Compound  Case  Functional  Remark  Result
gaseous Si(NHSiMe3)⁺  singlet, cation of: (trimethylsilylamido)silicon  ωB97X-D3(BJ)  -  centre-to-ligand Si–N distance 1.637 Å
the first intermediate in the aqueous cleavage of the Si-N bond of SiF3-NHSiH3 (a cluster model of silicon nitride) by HF2⁻  3 further explicit waters, etchant at 1 mol/L, associative path; at this point: adduct  B3LYP-D4/C-PCM  -  Si–N(leaving group) distance 1.729 Å
the second transition state in the aqueous cleavage of the Si-N bond of Si(NH2)3-NH2 (a cluster model of silicon nitride) by H2F3⁻  3 further explicit waters, etchant at 1 mol/L, associative path; at this point: Si-N breaks and H transfer  B3LYP-D4/C-PCM  -  Si–N(leaving group) distance 2.981 Å; absolute value of the imaginary frequency 94 1/cm
third transition state in the aqueous cleavage of the Si-N bond of SiF3-NHSiH3 (a cluster model of silicon nitride) by HF with H3PO4  3 further explicit waters, etchant at 1 mol/L, its parts already together, associative path; at this point: Si-O forms  B3LYP-D4/C-PCM  -  Si–N(leaving group) distance 1.928 Å; absolute value of the imaginary frequency 79 1/cm; Si···O distance for the bond being formed 3.067 Å; angle of the bond being formed to the leaving-group bond 85 °
third transition state in the aqueous cleavage of the Si-N bond of SiF3-NHSiH3 (a cluster model of silicon nitride) by HF with HCl  3 further explicit waters, etchant at 1 mol/L, its parts already together, associative path; at this point: Si-O forms and H transfer  B3LYP-D4/C-PCM  -  Si–N(leaving group) distance 1.926 Å; absolute value of the imaginary frequency 75 1/cm; Si···O distance for the bond being formed 3.071 Å; angle of the bond being formed to the leaving-group bond 85 °
third intermediate in the aqueous cleavage of the Si-N bond of SiF3-NHSiH3 (a cluster model of silicon nitride) by HF  3 further explicit waters, etchant at 1 mol/L, associative path; at this point: adduct  B3LYP-D4/C-PCM  -  Si–N(leaving group) distance 1.955 Å; interatomic distance between Si and O in the new bond 1.878 Å; bond angle between the newly attached and departing groups 88 °
intermediate in the aqueous cleavage of the Si-N bond of Si(OH)3-NHSiH3 (a cluster model of silicon nitride) by HF with acetic acid  3 further explicit waters, etchant at 1 mol/L, its parts already together, associative path; at this point: adduct  B3LYP-D4/C-PCM  -  Si–N(leaving group) distance 1.960 Å; interatomic distance between Si and F in the new bond 1.724 Å; bond angle between the newly attached and departing groups 179 °
second transition state of the Si-N bond-breaking wet-etch reaction between aqueous HF and Si(NH₂)(OH)₂-NHSiH₃ (SiN_x cluster model)  3 further explicit waters, etchant at 1 mol/L, associative path; at this point: H transfer  B3LYP-D4/C-PCM  -  Si–N(leaving group) distance 1.902 Å; absolute value of the imaginary frequency 865 1/cm
the second transition state in the aqueous cleavage of the Si-N bond of Si(OSiH3)2(NH2)-NHSiH3 (a cluster model of silicon oxynitride) by HF2⁻  3 further explicit waters, etchant at 1 mol/L, associative path; at this point: Si-F forms  B3LYP-D4/C-PCM  -  Si–N(leaving group) distance 1.745 Å; absolute value of the imaginary frequency 101 1/cm; Si···F distance for the bond being formed 2.494 Å; angle of the bond being formed to the leaving-group bond 171 °
the second transition state in the aqueous cleavage of the Si-N bond of Si(CH2SiH3)(OH)2-NHSiH3 (a cluster model of SiCN) by acid hydrolysis with H3O⁺  3 further explicit waters, etchant at 1 mol/L, associative path; at this point: Si-N breaks and H transfer  B3LYP-D4/C-PCM  -  Si–N(leaving group) distance 2.149 Å; absolute value of the imaginary frequency 492 1/cm
first transition state in the aqueous cleavage of the Si-N bond of Si(NH2)2-NH in the ring Si(NH2)2NH(SiH2NH)2 (a cluster model of silicon nitride) by HF2⁻  3 further explicit waters, etchant at 1 mol/L, associative path; at this point: Si-F forms  B3LYP-D4/C-PCM  -  Si–N(leaving group) distance 1.742 Å; absolute value of the imaginary frequency 131 1/cm; Si···F distance for the bond being formed 2.353 Å; angle of the bond being formed to the leaving-group bond 176 °
transition state 3 for aqueous-phase rupture of the Si–N bond by HF₂⁻ in a SiF₃-NH₂ cluster representing silicon nitride  3 further explicit waters, etchant at 1 mol/L, associative path; at this point: Si-O forms  B3LYP-D4/C-PCM  -  Si–N(leaving group) distance 1.897 Å; absolute value of the imaginary frequency 78 1/cm; Si···O distance for the bond being formed 3.140 Å; angle of the bond being formed to the leaving-group bond 87 °
second intermediate that forms as water, with the help of H₃PO₄, splits the Si–N bond of the silicon nitride model cluster Si(NHSiH₃)F₂-NHSiH₃ in aqueous solution  3 further explicit waters, etchant at 1 mol/L, associative path; at this point: adduct  B3LYP-D4/C-PCM  -  Si–N(leaving group) distance 1.709 Å; interatomic distance between Si and O in the new bond 1.688 Å; bond angle between the newly attached and departing groups 123 °
the second intermediate in the aqueous cleavage of the Si-N bond of Si(NHSiH3)2(OH)-NHSiH3 (a cluster model of silicon nitride) by water (helped by F⁻)  3 further explicit waters, etchant at 1 mol/L, associative path; at this point: adduct  B3LYP-D4/C-PCM  -  Si–N(leaving group) distance 2.083 Å
third intermediate in the aqueous cleavage of the Si-N bond of Si(NH2)3-N(SiH3)2 (a cluster model of silicon nitride) by HF with H3O⁺  3 further explicit waters, etchant at 1 mol/L, its parts already together, associative path; at this point: adduct  B3LYP-D4/C-PCM  -  Si–N(leaving group) distance 1.730 Å; interatomic distance between Si and O in the new bond 1.634 Å; bond angle between the newly attached and departing groups 119 °
third intermediate in the aqueous cleavage of the Si-N bond of Si(NHSiH3)2F-NHSiH3 (a cluster model of silicon nitride) by water (helped by NH4⁺)  3 further explicit waters, etchant at 1 mol/L, associative path; at this point: adduct  B3LYP-D4/C-PCM  -  Si–N(leaving group) distance 1.714 Å; interatomic distance between Si and O in the new bond 1.863 Å; bond angle between the newly attached and departing groups 90 °
sixth transition state in the aqueous cleavage of the Si-N bond of Si(NH2)3-N(SiH3)2 (a cluster model of silicon nitride) by water (helped by HF)  3 further explicit waters, etchant at 1 mol/L, associative path; at this point: 2 H transfers  B3LYP-D4/C-PCM  -  Si–N(leaving group) distance 2.041 Å; absolute value of the imaginary frequency 992 1/cm
first Si-N cleavage intermediate (silicon nitride cluster model Si(NH₂)₃-NHSi(OH)₃, etchant H₃PO₄, aqueous)  3 further explicit waters, etchant at 1 mol/L, associative path; at this point: adduct  B3LYP-D4/C-PCM  -  Si–N(leaving group) distance 1.736 Å; interatomic distance between Si and O in the new bond 1.688 Å; bond angle between the newly attached and departing groups 115 °
fourth intermediate in the aqueous cleavage of the Si-N bond of Si(NH2)3-NHSiH3 (a cluster model of silicon nitride) by HF with H3PO4  3 further explicit waters, etchant at 1 mol/L, its parts already together, associative path; at this point: adduct  B3LYP-D4/C-PCM  -  Si–N(leaving group) distance 1.777 Å
the first intermediate in the aqueous cleavage of the Si-N bond of Si(NH2)3-N(CH3)SiH3 (a cluster model of SiCN) by HF2⁻  3 further explicit waters, etchant at 1 mol/L, associative path; at this point: adduct  B3LYP-D4/C-PCM  -  Si–N(leaving group) distance 1.753 Å; interatomic distance between Si and F in the new bond 1.740 Å; bond angle between the newly attached and departing groups 90 °
gas-phase reaction Si(CH3)3(N(CH3)2) + HOSiH2OSiH2OH → Si(CH3)3(OSiH2OSiH2OH) + HN(CH3)2  second reactant: a molecular model of a pair of neighbouring silanols; surface modeled: silica  ωB97X-D3(BJ)  -  internuclear separation of the reacting Si–N bond in the first reactant 1.74 Å; Si-N Mayer BO (reacting bond, reactant 1) 1.07; net charge on the Si atom in reactant 1 by Hirshfeld partitioning 0.41 e; H-O distance (shorter reacting bond in the second reactant) 0.96 Å; H-O Mayer bond order (shorter reacting bond in the second reactant) 0.94; H-O distance (longer reacting bond in the second reactant) 0.97 Å
gas-phase reaction HF + cyclo[NHSiH2NHSiH2] → NH2SiH2NHSiH2F  second reactant: a molecular model of a silazane ring of two Si; surface modeled: silicon nitride  ωB97X-D3(BJ)  a structure keeps a stray imaginary mode  bond distance d(Si–N) (reactant 2, reacting bond) 1.73 Å; Mayer bond order of the reacting Si-N bond in the second reactant 1.05; second reactant's Hirshfeld charge on the reaction-site silicon atom 0.42 e
the first intermediate in the aqueous cleavage of the Si-N bond of Si(NH2)2(OH)-NHSiH3 (a cluster model of silicon nitride) by HF  3 further explicit waters, etchant at 1 mol/L, associative path; at this point: adduct  B3LYP-D4/C-PCM  -  Si–N(leaving group) distance 1.735 Å
fourth transition state in the aqueous cleavage of the Si-N bond of Si(NH2)2(OH)-NHSiH3 (a cluster model of silicon nitride) by HF with acetic acid  3 further explicit waters, etchant at 1 mol/L, its parts already together, associative path; at this point: 2 H transfers  B3LYP-D4/C-PCM  -  Si–N(leaving group) distance 1.848 Å; absolute value of the imaginary frequency 1131 1/cm
entrance-channel complex of MoOF₄(g) + Si(NH₂)(OSiH₃)₃(g) → Mo(OSi(OSiH₃)₃)(NH₂)F₄(g)  singlet; second reactant: a molecular model of an amino group on oxide; surface modeled: silicon oxynitride  ωB97X-D3(BJ)  -  distance between the Si and N atoms whose bond is broken in the reaction 1.78 Å; silicon-nitrogen bond order from Mayer analysis for the bond that the reaction breaks 0.97; Mo–N distance (bond formed in the reaction) 2.24 Å; Mo-N Mayer bond order (bond formed by the reaction) 0.57; Si–O distance (bond formed in the reaction) 3.73 Å; Si-O Mayer bond order (bond formed by the reaction) 0.00
fourth transition state in the aqueous cleavage of the Si-N bond of Si(NH2)3-NHSi(OH)3 (a cluster model of silicon nitride) by OH⁻  3 further explicit waters, etchant at 1 mol/L, associative path; at this point: H transfer  B3LYP-D4/C-PCM  -  Si–N(leaving group) distance 1.990 Å; absolute value of the imaginary frequency 787 1/cm
second transition state of the Si-N bond-breaking wet-etch reaction between aqueous HF and Si(NH₂)₂(OH)-NH₂ (SiN_x cluster model)  3 further explicit waters, etchant at 1 mol/L, associative path; at this point: Si-N breaks  B3LYP-D4/C-PCM  -  Si–N(leaving group) distance 3.088 Å; absolute value of the imaginary frequency 101 1/cm
the third transition state in the aqueous cleavage of the Si-N bond of Si(NH2)2F-NHSiH3 (a cluster model of silicon nitride) by NH3  3 further explicit waters, etchant at 1 mol/L, associative path; at this point: Si-N forms  B3LYP-D4/C-PCM  -  Si–N(leaving group) distance 1.758 Å; absolute value of the imaginary frequency 109 1/cm; Si···N distance for the bond being formed 2.715 Å; angle of the bond being formed to the leaving-group bond 79 °
third intermediate in the aqueous cleavage of the Si-N bond of Si(NH2)3-NHSiH3 (a cluster model of silicon nitride) by acid hydrolysis with H3O⁺  3 further explicit waters, etchant at 1 mol/L, associative path; at this point: adduct  B3LYP-D4/C-PCM  -  Si–N(leaving group) distance 1.768 Å
intermediate 1 for Si-N scission in Si(NH₂)F₂-N(SiH₃)₂ (Si3N4 cluster model) by aqueous OH⁻  3 further explicit waters, etchant at 1 mol/L, associative path; at this point: adduct  B3LYP-D4/C-PCM  -  Si–N(leaving group) distance 1.760 Å; interatomic distance between Si and O in the new bond 1.695 Å; bond angle between the newly attached and departing groups 118 °
second intermediate in the aqueous cleavage of the Si-N bond of SiH(NH2)2-NHSiH3 (a cluster model of hydrogen-rich nitride or polysilazane) by HF2⁻  3 further explicit waters, etchant at 1 mol/L, associative path; at this point: adduct  B3LYP-D4/C-PCM  -  Si–N(leaving group) distance 1.835 Å
gas-phase ligand exchange SiH2Cl2 + Al(N(CH3)2)3 → SiHCl2N(CH3)2 + AlH(N(CH3)2)2  -  ωB97X-D3(BJ)  -  length of the newly formed Si–N bond in the first product 1.69 Å; Mayer bond order between the newly bonded Si and N atoms in the first product 1.24; Hirshfeld charge q(Si) in the first product 0.37 e; Al-H distance (new bond, second product) 1.58 Å; Mayer bond order between the newly bonded Al and H atoms in the second product 0.98; Hirshfeld charge on Al in the second product 0.53 e